HSE06 (partly with r2SCAN force constants) + T-matrix and Boltzmann transport gives Ta at the C position in 4H-silicon carbide (4H, C(k) site, q = +1, off-center Ta, no phonon-carrier scattering, n_def = 1×10²⁰ cm⁻³, orientational average) (remark: the same calculation in r2SCAN missed its lab check on dopants that give free carriers; from a small supercell, whose images affect the defect strongly) a κL (300 K, defect mass perturbation only) of 139 W/(m·K).